First-principles data

r2SCAN run on LaRh2Ga2 (P4/nmm, no. 129), (103)-oriented surface finished: work function = 3.84 eV
r2SCAN run on CaYFe4Si4 (P4/mmm, no. 123) finished: bulk modulus = 112 GPa